Calculated properties

Sc2NbVIr4Sb4 (space group I-4); DFT (r2SCAN); theoretical energy band gap: 0.8 eV
ordered Ga₁.₅Al₁.₅O₄ (space group Cm); hybrid DFT (HSE06); theoretical energy band gap: 4.6 eV
Sc₃CoO₆ (space group R3̄); evGW0; theoretical energy band gap: 3.8 eV
GaBe₂LiTe₄ (space group I4̄2m); hybrid DFT (HSE06); theoretical energy band gap: 2.1 eV
LiAu7 (space group Fm-3m); DFT (r2SCAN); theoretical energy band gap: 0.0 eV
Be₄ZnTe₄Se (space group R3m); hybrid DFT (HSE06); theoretical energy band gap: 2.8 eV
Ga₂Se₅ (space group C2); hybrid DFT (HSE06); theoretical energy band gap: 2.1 eV
Al₆HgBa₄O₁₄ (space group I4̄2m); DFT (r2SCAN); theoretical energy band gap: 3.4 eV
AlGa₄Ir₃ (space group P4̄n2); hybrid DFT (HSE06); theoretical energy band gap: 0.0 eV
GeS₂ (space group Ibam); HSE06+D3; theoretical energy band gap: 2.9 eV [experimental value: GeS2 (phase not stated): band gap = 3.4 eV]
MoCrO₆ (space group P2₁/c); hybrid DFT (HSE06); theoretical energy band gap: 3.3 eV
HgMg₂Se₃ (space group P3m1); DFT (r2SCAN); theoretical energy band gap: 1.0 eV